First-principles data

Formula & Space group & Theory & DOS effective mass md* of the conduction band [m0] & Effective density of states in the conduction band at 300 K [per cm³] & Splitting between the lowest and second-lowest conduction bands [eV] & Hole mass [m0] & Hole density-of-states effective mass [m0] & Effective density of states for holes at T = 300 K [per cm³] \\
\hline
monoclinic AgGeF5 & #15 & r2SCAN meta-GGA & 0.53 & 9.7e+18 & 3.23 & 50 & 39 & 6e+21 \\